First-principles data

| Compound | Symmetry | System | Functional | net spin moment [μ_B/atom] |
|---|---|---|---|---|
| UHg2 | P6/mmm, no. 191 | (10-10) facet, 8.8 Å film | LDA | 1.08 |
| FeCr2Se4 | C2/m, no. 12 | (010) facet, 3.6 Å film | HSE12 | 1.43 |
| YNp3H8 | Pm-3m, no. 221 | - | r²SCAN+SOC | 0.94 |
| Pd5Ni | R32, no. 155 | (10-10) facet, 5.4 Å film | PBEsol | 0.47 |